Simulation summary

crystal  space group  system  measured  theory  remark  result
Cu2Pd2In3Sn  No. 25  -  -  r²SCAN  doubtful: the result may have an error that comes from the set-up or the analysis  mean distance from the Pd site to its first shell of neighbours 2.865 Å
ZrTeSe  No. 1  P1 order with 67% unlike pairs  -  r²SCAN  doubtful: it includes the strain energy of another functional's geometry  formation energy -1.15 eV/atom
Sr2HfTiO6  P4mm  -  -  MACE-MPA-0 (machine-learned potential)  -  volume 13.3 Å³/atom
Fe14CoPb  No. 65  on the lattice of Fe14CoGa  -  PBEsol  -  mean distance to the nearest neighbour 2.382 Å; mean distance from the Pb site to its 14 nearest neighbours 2.633 Å
Cs2TeCl2Br4  No. 139  -  -  PBEsol  -  mean electron effective mass 0.45 m_e
Sb4SSe3Te2  No. 160  -  -  HSE06+D3(BJ)  -  calculated smallest direct gap 0.650 eV
BaPdGa6  No. 123  +1% biaxial strain in the (001) plane  -  r²SCAN  doubtful  density of states within about 0.2 eV of the Fermi level 0.340 states/eV per atom
Cd2GeO4  No. 139  -  -  MACE-MPA-0 (machine-learned potential)  -  elastic constant C44 59.28 GPa; Poisson's ratio (Hill average) 0.330; longitudinal speed of sound in a polycrystal 5.542 km/s; transverse speed of sound in a polycrystal 2.793 km/s; elastic Debye temperature 407.6 K
Cd6TiO8  Fm-3m  at 6 GPa  -  MGGAC  -  calculated band gap 1.17 eV
Sr4Al2Ge2AsP  Pm  -  -  MACE-MPA-0 (machine-learned potential)  -  formation energy -0.71 eV/atom
AuSbSe  No. 12  at 2 GPa  -  PBEsol  -  volume 23.8 Å³/atom
SbOBr  No. 129  -  -  HSE06+D3  -  volume 20.2 Å³/atom
HfIr  No. 123  -  -  r²SCAN  -  density of states within about 0.2 eV of the Fermi level 0.690 states/eV per atom; mean Fermi velocity 5.279 10⁵ m/s; shear modulus (Hill average) 72.05 GPa; Young's modulus (Hill average) 195.2 GPa; elastic constant C11 321.0 GPa; elastic constant C12 145.4 GPa
KRuF2Cl2  No. 123  -  -  mBEEF  -  net magnetic moment 0.17 μB/atom
MgPb3S4  No. 12  +1% biaxial strain in the (001) plane  -  rSCAN  -  hole mass (harmonic mean over directions) 0.252 m_e
In3PAsSb  No. 6  -3.6% uniaxial strain along [100]  -  PET-MAD-S 1.6+D3(BJ) (machine-learned potential)  -  energy relative to the unstrained cell 7.751 meV/atom; uniaxial stress, positive in tension -2.349 GPa
Pt6Cu8SnPb  P-1  -  -  PET-OMat-S (machine-learned potential)  -  volume 14.7 Å³/atom
LaCuSb  No. 194  -  -  PBEsol  -  lowest optical phonon at the zone centre (negative if imaginary) 48.24 cm⁻¹
CuInSn  No. 129  -  -  r²SCAN-L  -  density of states within about 0.4 eV of the Fermi level 0.354 states/eV per atom
HfTiRuNi  No. 99  -  -  r²SCAN  -  density of states within about 0.2 eV of the Fermi level 0.789 states/eV per atom; mean Fermi velocity 3.367 10⁵ m/s
Sn2Pb2GeSTe4  Imm2  +1% biaxial strain in the (001) plane  -  SevenNet-l3i5 (machine-learned potential)  -  volume 32.6 Å³/atom
Bi-IV  Cmce  -2.25% biaxial strain in the (010) plane, other dimensions held  Bi (phase not stated): band gap = 0.8 eV (monolayer, planar honeycomb bonded to SiC(0001), topologically nontrivial gap)  HSEsol+SOC  -  calculated band gap 0.00 eV
InAl5As3P3  P3m1  -  -  r²SCAN  -  transverse speed of sound in a polycrystal 3.573 km/s; elastic Debye temperature 419.1 K
MoMnCu6  No. 187  on the lattice of MoMnCo6  -  r²SCAN+rVV10  -  net magnetic moment 0.52 μB/atom
Cu7AuIn  No. 44  -  -  r²SCAN  -  formation energy -0.01 eV/atom
Sr3MgFe2O9  No. 164  -1.5% biaxial strain in the (0001) plane  -  PBEsol  doubtful  hole mass (harmonic mean over directions) 1.172 m_e
FeBr4  No. 121  -  -  rVV10  -  volume 29.8 Å³/atom
orthorhombic CsPbBr3  No. 62  -2% uniaxial strain along [001]  -  DD-r²SCANH  -  calculated band gap 4.61 eV
MoPt4  No. 87  -1.2% biaxial strain in the (001) plane  -  r²SCAN  -  strain normal to the (001) plane 1.343 %
Fr2KInCl6  No. 225  -  -  r²SCAN  -  mean electron effective mass 0.53 m_e
SrAgTeBr  P4/nmm  -  -  PBEsol  -  hole mass (harmonic mean over directions) 0.604 m_e
Sc4GaC2Bi  No. 187  on the lattice of Sc4GaC2Sb  -  PET-OMat-S (machine-learned potential)  -  bulk modulus 96 GPa